{"formula": "hydroxylated monoclinic HfO2(-111) surface (2.3 terminal OH/nm², 2.3 bridging OH/nm²)", "case": "adsorbed product of the step O-H* + O-Hf(NEt2)3* → (O)2Hf(NEt2)2* + HNEt2 (earlier: Hf(NEt2)4 binds at O-H and loses NEt2 as HNEt2), adsorbate coverage of 0.76 per nm²", "xc": "r2SCAN on r2SCAN+rVV10 geometries", "remark": "the product may have lower forms", "adsorbate-induced VL shift vs. the surface before adsorption [eV]": -0.41}
{"formula": "InGaZnO4 (amorphous)", "case": "O atom (neighbours Ga at 1.82 Å (which has 4 O), Zn at 1.91 Å (4 O), In at 2.27 Å (6 O); 1.47 Å from the defect) at an O vacancy (charge +2; the missing O was bonded to 1 In and 2 Ga; nearest metals Ga at 1.9 Å, Ga at 2.2 Å, In at 2.3 Å, Zn at 2.8 Å and Zn at 2.9 Å)", "xc": "r²SCAN", "remark": "such values missed their lab check; a learned potential made the glass", "NQCC C_Q for ¹⁷O [MHz]": 4.38, "quadrupolar asymmetry parameter ηQ": 0.45}
{"formula": "diamond cubic Si", "sg": "Fd-3m", "case": "300 K, relaxation-time approximation", "xc": "r2SCAN + Boltzmann transport (3- and 4-phonon and isotope scattering)", "phonon mean free path at 10% cumulative thermal conductivity [nm]": 50, "phonon mean free path at 50% cumulative thermal conductivity [nm]": 420, "phonon mean free path at 90% cumulative thermal conductivity [nm]": 14000}
{"formula": "α-Al2O3", "case": "diffusion of interstitial Br, path: the lowest for long-range travel, charge +1", "xc": "PBEsol", "remark": "a rival form or path lies close; not checked against measurements", "lowest eigenvalue of the saddle-point elastic dipole tensor relative to the orientation-averaged ground state (positive for lattice expansion) [eV]": -18.8, "ΔP2 (ΔP1 ≤ ΔP2 ≤ ΔP3), principal values of the saddle-point elastic dipole minus the orientation-averaged ground-state dipole, positive = expansive [eV]": -2.5, "ΔP_max, largest principal elastic dipole of the transition state after subtracting the orientation-averaged ground-state dipole (positive for dilatation of the crystal) [eV]": 15.1}
{"formula": "amorphous SiO2 of low density", "case": "one Ne atom, at one cell's bottleneck, centred 2.95 Å from the nearest atom of the undisturbed glass, closest contact Ne to O 2.96 Å", "xc": "r2SCAN+rVV10", "remark": "not checked against measurements; the glass is a bond-switching model; the top is approximate, as no saddle converged", "overall permeation barrier along the optimal minimum-energy path (MEP) through the glass, referenced to the isolated gas species [eV]": -0.08, "ETS − E_min for diffusion (TS: highest point of the easiest path through the glass, min: lowest-energy site) [eV]": 0.05, "zero-point contribution to the permeation barrier [eV]": 0.00}
{"formula": "O at the Σ7 (21-30)[0001] symmetric tilt grain boundary in hcp Ru", "case": "interstitial, 3.28 solute atoms per nm²", "xc": "r²SCAN", "min. O-Ru interatomic distance, d_min [Å]": 1.97, "net atomic charge of the O solute from Bader analysis [e]": -1.01, "expansion normal to the boundary relative to the clean boundary [Å]": 0.13}
{"formula": "gas-phase reaction Pt(CH3)3Cp → Pt(CH3)Cp + C2H6", "xc": "CCSD(T)//PBE0-D3(BJ)", "remark": "the same calculation in ωB97M-V missed its lab check on main-group barriers", "one-step enthalpy of activation, 298 K [kJ mol⁻¹]": 195.8}
{"formula": "wurtzite Al0.75Sc0.25N containing 8.33 at.% lanthanum relative to total cations", "case": "(0001) film, εxx = εyy = +1%, single SQS cell (Al32Sc12La4N48), lowest unconstrained switching pathway found, 48 f.u. switched", "xc": "PBEsol", "remark": "not checked against measurements", "polarization switching barrier [meV per formula unit]": 53.0}